Q: What does MS-B86bl give for Cl substituting for C in Hf6CN (P-31c) (16.7% Cl)?
A: The density of states within about 0.4 eV of the Fermi energy is 0.641 states/eV per atom.

Q: What does DFT-HSE06 give for a Zr(Ta) center in AlTa2C MAX phase (2.78% Zr)?
A: The density of states within about 0.4 eV of the Fermi energy is 0.249 states/eV per atom.

Q: What does r2SCAN-L give for In3Co (P42/mnm) (remark: doubtful: the average over energy may be far from the value at the Fermi level itself, and can even change the other way)?
A: The density of states within about 0.4 eV of the Fermi energy is 0.439 states/eV per atom.

Task: estimate the AM05 result for Cr5Al8 (R3m).
Answer: density of states within about 0.4 eV of the Fermi energy 0.860 states/eV per atom, spin polarization P close to the Fermi level -0.40 % and highest spin moment of any atom 0.760 μB

Q: What does HISS give for Nb2C (Pnma)?
A: The density of states within about 0.4 eV of the Fermi energy is 0.187 states/eV per atom.

Task: estimate the DFT-PBEsol result for an Ag(Ir) center in iridium (1.85% Ag).
Answer: density of states within about 0.4 eV of the Fermi energy 0.918 states/eV per atom

Task: estimate the DFT-PBEsol result for a neutral Cu(Ga) center (5-fold site) in Ga3ZnCu4Ca2 (P-4m2) (30-atom cell).
Answer: density of states within about 0.4 eV of the Fermi energy 0.465 states/eV per atom

Task: estimate the HSE03 result for a neutral Re(Si) center (6-fold site) in ReTaSi (P31m) (27-atom cell).
Answer: density of states within about 0.4 eV of the Fermi energy 0.451 states/eV per atom